DFT results

In₂O₃ with an amorphous structure, reaction In-O + H2 → In-H + H-O of one molecule with one In-O bond, at one 2.05 Å bond picked for a low product, with the attacked In bonded to 5 O, and the leaving O to 3 In at angles of 100° and 141° to the bond, at the transition state by r2SCAN+rVV10 (remark: a learned potential made the glass; reducing the cations instead may be far more favourable; the attacked bond doesn't fully break) → Bader charge of the attacked In 1.89 e, Bader charge of the leaving O -1.20 e, Bader charge of the molecule's attacking H -0.32 e, Bader charge of the transferred H 0.34 e